Compound & Symmetry & System & Theory & Result \\
\hline
NbRbS$_{2}$ & P$\bar{6}$m2 & start: r²SCAN, carriers: holes & G₀W₀@r2SCAN, with spin-orbit coupling where it matters, averaged at 300 K, over all directions & average effective mass of holes in one-shot GW 0.64 m_0 \\
AlInTe$_{2}$I$_{2}$ & Pc & - & r2SCAN+rVV10 with independent particles and HSE06's gap & polarization anisotropy of the absorption onset 0.62 eV; ion-clamped dielectric constant within the independent-particle approximation (IPA) 5.93; photovoltaic efficiency limit for an absorber thickness of 500 nm 15.3 %; α(589 nm) 0.00 per μm \\